First-principles data

| crystal | symmetry | case | method | remark | electron effective mass [electron masses] |
|---|---|---|---|---|---|
| triclinic C4H16B5NO11 | P1, no. 1 | under biaxial strain of -0.75% in the (001) plane | rVV10 | doubtful: the cell isn't fully relaxed | 0.72 |
| orthorhombic Nb2SbO7F | Cmmm, no. 65 | under biaxial strain of +1.5% in the (001) plane | HSE06 | - | 0.32 |
| monoclinic Sc2Bi2Sb2Te9 | Cm, no. 8 | - | rev-vdW-DF2 | - | 0.96 |
| orthorhombic La4PtO8 | Cmmm, no. 65 | - | r2SCAN | - | 0.60 |